DFT results

At the DFT (r2SCAN) level, Cd-site Ag adjacent to H in an interstitial position (Ag(Cd)–H(i)) in cadmium(II) telluride (CdTe) (charge 0, C3v symmetry, atom: the defect's H, with 1 Te and 1 Ag as neighbours) shows a Te–H–Ag bond angle of 180 °.